Simulation summary

HSE06 gives vacancy (CN = 4 site) neighboring Sn and Sc (HfO$_{2}$ host, Δμ(O) = −2 eV) a first-electron trap depth of 2.28 eV, a relaxation energy for the first trapped electron of 1.72 eV and an effective correlation energy U of -0.568 eV.